Computed values

- monoclinic CuAlO5P (space group C2/m): DFT (r2SCAN) bulk modulus B0 85 GPa
- cubic Mg3SbN (space group Pm-3m): DFT (PBE) bulk modulus B0 78 GPa
- tetragonal Mg3Eu2Ca4 (space group I4/mcm): DFT (PBE) bulk modulus B0 20 GPa
- rhombohedral Al2Ga2CuNi5 (space group R-3m), spin-unpolarized: DFT (r2SCAN) bulk modulus B0 181 GPa
- monoclinic Ag3RbS2 (space group C2/m): r2SCAN+rVV10 bulk modulus B0 41 GPa
- monoclinic thallium(III) chloride (space group C2/m): r2SCAN+rVV10 bulk modulus B0 15 GPa
- cubic BeLi2Cl4 (space group Fd-3m): DFT (r2SCAN) bulk modulus B0 38 GPa
- tetragonal TaSc2LiN4 (space group I4/mmm), spin-unpolarized: DFT (r2SCAN) bulk modulus B0 217 GPa